r2SCAN+rVV10 run on amorphous Hf2Si2O5N2, reaction Si-O + H2 → Si-H + H-O of one molecule with one Si-O bond, at one 1.64 Å bond picked for a low transition state, with the attacked Si bonded to 3 O and 1 N, and the leaving O to 1 Si and 2 Hf at angles of 90° and 138° to the bond, with the molecule beside it, before it reacts (remark: a learned potential made the glass) finished: Si···O separation of the attacked centre and the leaving atom = 1.64 angstrom, separation between the Si under attack and the incoming molecule's attacking H = 3.01 angstrom, interatomic distance between the reacting molecule's attacking H and the migrating H = 0.75 angstrom, leaving O–transferred H separation = 2.35 angstrom
r2SCAN+rVV10 run on glassy HfSiO4, reaction Si-O + HBr → Si-Br + H-O of one molecule with one Si-O bond, at one 1.63 Å bond picked as typical, with the attacked Si bonded to 4 O, and the leaving O to 1 Si and 1 Hf at an angle of 137° to the bond, in the product (remark: a learned potential made the glass; other bonds change too; the molecule splits at another bond first) finished: Si···O separation of the attacked centre and the leaving atom = 4.77 angstrom, d(Si–Br) between the attacked atom and the Br from the molecule = 2.24 angstrom, distance of the transferred hydrogen atom from the molecule's bromine atom = 2.06 angstrom, leaving O–transferred H separation = 0.97 angstrom
r2SCAN+rVV10 run on amorphous SiOₓ with x = 1.75 (modelled as Si40O70), reaction Si-O + HBr → Si-Br + H-O of one molecule with one Si-O bond, at one 1.63 Å bond picked as typical, with the attacked Si bonded to 3 O and 1 Si, and the leaving O to 2 Si at an angle of 147° to the bond, in the product (remark: the glass is a bond-switching model; the attacked bond doesn't fully break) finished: Si···O separation of the attacked centre and the leaving atom = 1.82 angstrom, d(Si–Br) between the attacked atom and the Br from the molecule = 2.48 angstrom, distance of the transferred hydrogen atom from the molecule's bromine atom = 3.96 angstrom, leaving O–transferred H separation = 1.00 angstrom
r2SCAN+rVV10 run on Si22C22O33H66 supercell representing low-k OSG (SiCOH) with one terminal methyl per Si, reaction Si-O + CH3OH → Si-OCH3 + H-O of one molecule with one Si-O bond, at one 1.62 Å bond picked as typical, with the attacked Si bonded to 3 O and 1 C, and the leaving O to 2 Si at an angle of 132° to the bond, in the product (remark: the glass is a bond-switching model) finished: Si···O separation of the attacked centre and the leaving atom = 3.71 angstrom, d(Si–O) between the attacked atom and the O from the molecule = 1.64 angstrom, distance of the transferred hydrogen atom from the molecule's oxygen atom = 1.62 angstrom, leaving O–transferred H separation = 0.98 angstrom